Simulation summary

Crystal & Symmetry & System & Method & Remark & Result \\
\hline
Si0.5Ge0.5(100), with OH on each dimer's Si and H on its Ge, on alternate sides of the row & - & surface Si atom (bonded to O, Si and Ge, and to O of the adsorbate; 1.4 Å below the adsorbate-free surface's top heavy atom) beside reacted hexafluoroacetylacetone (enol) (inserted into a surface Ge-Si bond), coverage 0.82 per nm² & PBEsol ΔSCF on r²SCAN+rVV10 geometries & its lab check passed, but had no case like this; one random arrangement of the alloy; other products may be lower & core-level Si 2p3/2 binding energy (from the vacuum level of the adsorbate-free surface, calibrated to one measured line) 105.34 eV; core-level Si 2p3/2 binding-energy shift (relative to the substrate's own line) 1.58 eV \\
homogeneous gas reaction in which Pt(CH$_{3}$)$_{2}$(CO)$_{2}$ oxidatively adds Cl$_{2}$ to afford Pt(CH$_{3}$)$_{2}$Cl$_{2}$(CO)$_{2}$ & - & - & CCSD(T)//ωB97X-D3(BJ) & the same calculation in ωB97M-V missed its lab check on transition metals' reaction enthalpies & reaction enthalpy at 298 K -161.6 kJ/mol \\
gas-phase formation of Nb(NH$_{2}$NH)(CH$_{3}$O)$_{4}$ and CH$_{3}$OH from Nb(CH$_{3}$O)$_{5}$ and N$_{2}$H$_{4}$ by protonolysis & - & - & PBE0-D3(BJ)//ωB97X-D3(BJ) & the same calculation in ωB97M-V missed its lab check on activation energies; the saddle lies below the separated products & activation enthalpy at 298 K (from separated reactants, singlet path) 6.9 kJ/mol \\
HfZrO4 & Cmmm & Mn on Hf's site & DFT-HSE06 & this charge state isn't settled & distance from the Mn atom to its nearest neighbour, O (charge +1) 1.86 Å; displacement of the Mn atom from the lattice site (charge +1) 0.11 Å; distance from the Mn atom to its nearest neighbour, O (charge 0) 1.95 Å; displacement of the Mn atom from the lattice site (charge 0) 0.00 Å; distance from the Mn atom to its nearest neighbour, O (charge -1) 2.00 Å; displacement of the Mn atom from the lattice site (charge -1) 0.00 Å \\
hexagonal La2O3 & P-3m1 & Sr on La's site next to a vacancy of O, charge +1, on the O site with 4 La at 2.37 to 2.45 Å & DFT-r2SCAN & - & Bader charge of O (mean over 3 atoms 2.2 Å from the defect's centre) -1.39 e; Bader charge of La (mean over 3 atoms 3.2 Å from the defect's centre) 2.05 e; Bader charge of O (mean over 3 atoms 3.5 Å from the defect's centre) -1.44 e; Bader charge of O (mean over 3 atoms 3.9 Å from the defect's centre) -1.44 e; Bader charge of La (one atom 4.0 Å from the defect's centre) 2.09 e; Bader charge of La (mean over 2 atoms 4.7 Å from the defect's centre) 2.08 e \\
Ga_B next to an adsorbed H atom in freestanding single-layer h-BN & - & - & r²SCAN+rVV10 & such values missed their lab check & transition level above valence band (+1/0) 0.46 eV; transition level relative to the vacuum level (+1/0) -5.58 eV; transition level above valence band (0/-1) 2.05 eV; transition level relative to the vacuum level (0/-1) -3.99 eV \\
Ge vacancy near the interface of HfO$_{2}$/SiO$_{2}$ on Si$_{0.75}$Ge$_{0.25}$(001) pseudomorphically strained to Si & - & 7.3 Å into the Si0.75Ge0.25 from interface 4, the lower (001) face of Si0.75Ge0.25 against SiO2, at a site bonded to 1 Ge + 3 Si, Fermi level at the VBM of Si0.75Ge0.25, against Ge & DFT-HSE06 & one site in one model; the defect moves or rebonds away from this site; not checked against measurements & formation energy (charge 0) 3.41 eV \\
SiH2(NEt2)2 adsorbed on α-cristobalite SiO2(101) with 4.9 F per nm² & - & coverage 0.61 per nm², intact & r²SCAN+rVV10 & - & deformation energy of the surface 0.01 eV; deformation energy of the adsorbate 0.02 eV; interaction energy of the deformed adsorbate and surface -0.64 eV; nonlocal dispersion term of the adsorption energy -0.44 eV \\